{"formula": "Ba₃SrTa₂O₉", "sg": "P3̄m1", "xc": "r2SCAN+D3(BJ)-ATM", "average electronic part of the relative permittivity": 4.115, "static refractive index n(0) averaged over directions": 2.029, "birefringence (n_e − n_o)": -0.051}
{"formula": "MgBi₂O₄", "sg": "C2/m", "xc": "DFT-LDA", "average electronic part of the relative permittivity": 5.227, "static refractive index n(0) averaged over directions": 2.286}
{"formula": "Sn3GeO8", "sg": "Immm", "xc": "r2SCAN meta-GGA", "average electronic part of the relative permittivity": 4.148, "static refractive index n(0) averaged over directions": 2.037}
{"formula": "LiCd₂AlSe₄", "sg": "I4̄", "case": "at p = 8 GPa", "xc": "r2SCAN+D4", "average electronic part of the relative permittivity": 5.539, "static refractive index n(0) averaged over directions": 2.353, "birefringence (n_e − n_o)": -0.043}
{"formula": "K₂AcScSe₄", "sg": "P2/m", "xc": "DFT (PBEsol)", "average electronic part of the relative permittivity": 5.920, "static refractive index n(0) averaged over directions": 2.433}
{"formula": "YHf2TaO8", "sg": "I-4m2", "xc": "GAM", "average electronic part of the relative permittivity": 4.733, "static refractive index n(0) averaged over directions": 2.175, "birefringence (n_e − n_o)": 0.139}
{"formula": "BeMg2CdTe4", "sg": "Cm", "xc": "r2SCAN meta-GGA", "average electronic part of the relative permittivity": 5.999, "static refractive index n(0) averaged over directions": 2.449}
{"formula": "Ag₂ZnSiTe₄", "sg": "I4̄", "xc": "DFT (PBEsol)", "remark": "doubtful", "average electronic part of the relative permittivity": 11.64, "static refractive index n(0) averaged over directions": 3.411}
{"formula": "CaSr₂Sb₂", "sg": "P3̄m1", "xc": "DFT (PBEsol)", "remark": "doubtful", "average electronic part of the relative permittivity": 10.24, "static refractive index n(0) averaged over directions": 3.199}
{"formula": "Mg₂Zn₂S₃Se", "sg": "P3m1", "case": "+2% axial strain along [112̄0] at fixed cross-section", "xc": "r2SCAN+D4", "average electronic part of the relative permittivity": 4.736, "static refractive index n(0) averaged over directions": 2.176}
{"formula": "calcium titanium trioxide (CaTiO₃)", "sg": "R3̄", "xc": "r2SCAN meta-GGA", "average electronic part of the relative permittivity": 4.358, "static refractive index n(0) averaged over directions": 2.087, "birefringence (n_e − n_o)": -0.225, "lab value": "CaTiO3 (Pnma): electronic permittivity = 6 (square of refractive index); CaTiO3 (perovskite, Pnma): refractive index = 2.34 (natural mineral), size of the birefringence = 0.017 (at 589 nm)"}
{"formula": "Cd₂Zn₂S₃Se", "sg": "Amm2", "xc": "DFT (PBEsol)", "remark": "doubtful", "average electronic part of the relative permittivity": 6.657, "static refractive index n(0) averaged over directions": 2.580}